Calculated properties

Calculations on the 24 Ga atoms in a-InGaZnO4 (defect-free, quenched sample 7) with HSE06 on r²SCAN geometries (remark: such values missed their lab check; a learned potential made the glass) yield an average absolute nuclear quadrupole coupling constant C_Q of ⁷¹Ga across all sites of 15.0 MHz, a mean absolute ⁷¹Ga C_Q of the 15 GaO4 sites of 14.2 MHz and a mean absolute ⁷¹Ga C_Q of the 8 GaO5 sites of 16.6 MHz.